mBEEF gives L12 PdCu3 [Pm-3m] a DOS near EF (about ±0.2 eV) of 0.373 states/eV per atom and an average Fermi velocity of 7.123 10⁵ m/s.
DFT-r2SCAN predicts that Cu2In2Sb [P-3m1] has a DOS near EF (about ±0.2 eV) of 0.399 states/eV per atom.
TASK gives Ti₄Mo [I4/m] a DOS near EF (about ±0.2 eV) of 1.393 states/eV per atom.
DFT (LDA) gives MgScZr2N [P4/mmm] (on the lattice of MgScTi2N) a DOS near EF (about ±0.2 eV) of 0.463 states/eV per atom.
HISS gives Ta₃In [P4/mmm] a DOS near EF (about ±0.2 eV) of 0.432 states/eV per atom and an average Fermi velocity of 4.539 10⁵ m/s.
DFT-PBEsol predicts that OsPdP [F-43m] (on the lattice of OsPdAs) has a DOS near EF (about ±0.2 eV) of 0.446 states/eV per atom and an average Fermi velocity of 7.059 10⁵ m/s.
r2SCAN+SOC gives Hf₂W₂N₃ [Imm2] a DOS near EF (about ±0.2 eV) of 0.477 states/eV per atom.
AM05 gives BaLaZn₂Si₂ [P-3m1] (+2% biaxial strain in the (0001) plane) a DOS near EF (about ±0.2 eV) of 0.619 states/eV per atom.
optB88-vdW gives VMoSSe3 [P3m1] a DOS near EF (about ±0.2 eV) of 0.220 states/eV per atom, a spin polarization near the Fermi level of -32.60 % and a largest local spin magnetic moment μ_spin of 0.872 Bohr magnetons.
HSEsol+SOC predicts that Ta₂Pd [P4/nmm] (+2.25% shear strain between [001] and [100]) has a DOS near EF (about ±0.2 eV) of 0.642 states/eV per atom, an E_strained − E_unstrained of 2.644 meV per atom and a shear stress τ of 2.307 GPa.
SCAN+rVV10 predicts that Ca5Pd [P-62m] has a DOS near EF (about ±0.2 eV) of 0.797 states/eV per atom.
DFT-HSE06 gives YZn₂Ge₂ [P-3m1] a DOS near EF (about ±0.2 eV) of 0.323 states/eV per atom.